{"compound": "CaZrV2O8 (calcium zirconium vanadium oxide)", "space_group": "I-4, tetragonal", "method": "r2SCAN", "Debye mean of the sound speeds [km/s]": 4.14, "highest sound speed in any direction [km/s]": 8.26, "lowest sound speed in any direction [km/s]": 3.12, "acoustic impedance of a polycrystal [MRayl]": 32.8, "least lattice thermal conductivity at 300 K by Cahill's model [W/(m K)]": 1.29}
{"compound": "Zn2SiTe4", "space_group": "I-42m, tetragonal", "system": "neutral vacancy on the Zn sublattice, zinc-rich environment", "method": "r2SCAN", "formation energy [eV]": 2.5}
{"compound": "InGeTe", "space_group": "R-3m, rhombohedral", "method": "r²SCAN+rVV10", "shear modulus [GPa]": 19, "Young's modulus [GPa]": 46}
{"compound": "ZrFe6Ge4 (zirconium iron germanide)", "space_group": "R-3m, rhombohedral", "method": "r2SCAN", "shear modulus [GPa]": 62, "Young's modulus [GPa]": 164}
{"compound": "Y6Zn23", "space_group": "Fm-3m", "method": "r2SCAN", "density [g/cm³]": 6.82, "energy above competing phases [meV/atom]": 19, "cohesive energy [eV/atom]": 2.37, "states at Fermi level [per eV per atom]": 0.31}
{"compound": "Ba5Zn2(BO3)4F2", "space_group": "C2/c", "method": "HSE06", "formation energy [eV per atom]": -2.8}
{"compound": "6H-SiC", "space_group": "P6_3mc, hexagonal", "system": "H in an interstitial position", "method": "the study of a defect in DD-RSH-CAM (with r²SCAN's lattice and size correction)", "defect's acceptor level by DD-RSH-CAM, above the valence-band top [eV]": 1.98, "defect's deepest level by DD-RSH-CAM, from the nearer band edge [eV]": 1.17, "interstitial hydrogen's donor level below the conduction-band bottom, by DD-RSH-CAM [eV]": 1.17, "formation energy of interstitial H⁺ at the valence-band top, from H2 gas, by DD-RSH-CAM [eV]": 1.11}
{"compound": "Hf2Zr2C3 (hafnium zirconium carbide)", "space_group": "C2/c, monoclinic", "method": "r2SCAN", "density [g/cm³]": 9.33, "energy above competing phases [meV/atom]": 1, "cohesive energy [eV/atom]": 7.69, "states at Fermi level [per eV per atom]": 0.26}
{"compound": "Ba6Bi13Se26 (barium bismuth selenide)", "space_group": "Pm, monoclinic", "method": "r²SCAN+rVV10", "shear modulus [GPa]": 20, "Young's modulus [GPa]": 52}
{"compound": "Hf-Mn-Ru compound Hf5MnRu4", "space_group": "P4/mmm, tetragonal", "method": "r2SCAN", "remark": "the magnetic order is undecided", "magnetic moment [μB per atom]": 0.0}
{"compound": "ThHf2N3 (thorium hafnium nitride)", "space_group": "P-3m1, trigonal", "system": "(10-11) surface", "method": "r2SCAN", "work function [eV]": 3.0}
{"compound": "Sn2Sb2Te4Se", "space_group": "P-3m1, trigonal", "method": "HSE06+D3", "calculated band gap [eV]": 0.1}
{"compound": "MgB4 (magnesium boride)", "space_group": "Pnma, orthorhombic", "method": "r²SCAN+rVV10", "elongation of the equilibrium shape": 1, "flatness of the equilibrium shape": 1.24, "share of the equilibrium shape on its main form of face [%]": 31, "mean surface energy of the equilibrium shape [J/m²]": 2.30, "formation energy of a 5 nm particle [eV per atom]": -0.012, "sphericity of the equilibrium shape": 0.95}
{"compound": "ordered GeTe0.2Se0.8", "space_group": "R3m, rhombohedral", "method": "r²SCAN+rVV10", "volume [Å³ per atom]": 24}
{"compound": "Fe3Al2Ge (iron aluminum germanide)", "space_group": "C2/m, monoclinic", "system": "(112) surface", "method": "r²SCAN+rVV10", "surface energy [J/m²]": 1.6}
{"compound": "V3AsN", "space_group": "Cmcm", "system": "neutral N vacancy, N-rich", "method": "r2SCAN", "formation energy [eV]": 2.6}
{"compound": "SnVO2 (tin vanadium oxide)", "space_group": "R-3m, rhombohedral", "method": "r2SCAN", "density [g/cm³]": 6.19, "energy above competing phases [meV/atom]": 133, "cohesive energy [eV/atom]": 5.29, "states at Fermi level [per eV per atom]": 0.19}
{"compound": "Mg2Al2Te2S3", "space_group": "P-3m1, trigonal", "method": "HSE06", "calculated least direct gap [eV]": 3.70, "calculated band gap with spin-orbit coupling [eV]": 2.80}
{"compound": "V6MnGa", "space_group": "Pm-3", "system": "(210) surface", "method": "r2SCAN", "work function [eV]": 4.0}
{"compound": "Hf3C2N", "space_group": "P-3m1", "system": "(10-13) surface", "method": "r2SCAN", "surface energy [J/m²]": 2.2}
{"compound": "Na2In2GeSe6", "space_group": "Cc, monoclinic", "method": "r²SCAN+rVV10", "magnetic moment [μB per atom]": 0.0}
{"compound": "Ni3CdN", "space_group": "Pm-3m", "system": "(111) surface, no spin", "method": "LDA", "surface energy [J/m²]": 1.9}
{"compound": "orthorhombic PbZrO3", "method": "r2SCAN", "formation energy [eV per atom]": -2.7}
{"compound": "Li-Sr-Ag compound LiSr4Ag3", "space_group": "Pmm2, orthorhombic", "method": "r²SCAN+rVV10", "formation energy [eV per atom]": -0.2}